Computed values

Compound, Space group, Theory, Remark, Result
ZrTeS4, "C2/m, #12", r²SCAN+D3(BJ), without LO-TO splitting, top optical phonon 319 cm⁻¹
HfZrTiTe5S, "P1, #1", HSEsol+SOC, -, calculated band gap 0.0 eV